{"compound": "Al3PAs2", "space_group": "Imm2", "system": "uniaxial strain ε = -1% along [010]", "method": "r2SCAN meta-GGA", "remark": "doubtful", "conduction-band effective mass [m_0]": 0.32}
{"compound": "natroxalate (NaCO2)", "system": "uniaxial strain ε = -0.5% along [010]", "method": "WC", "conduction-band effective mass [m_0]": 3.11}